DFT results

BEEF-vdW on rev-vdW-DF2 geometries gives an ordered monolayer of the amine C8H19N (R-NH2 → RNH2*, R = octyl) on unmodified gold (111) (3.92 molecules per nm², 2 per cell) (remark: not checked against measurements; without the herringbone reconstruction; not every molecule is bonded to the surface) a ΔE_rxn per molecule (vs uncoated surface + gas, negative if favourable) of -0.64 eV. r²SCAN+rVV10//rev-vdW-DF2 predicts that TiCp2 adsorbed on Si/Ti-terminated Ti5Si3(0001) (remark: the same calculation in rev-vdW-DF2 missed its lab check; run without spin, with rev-vdW-DF2's change with spin added; the program warned about an electronic state) has a formation energy referenced to solid Ti and gas-phase CH₄ and H₂ of 8.38 eV.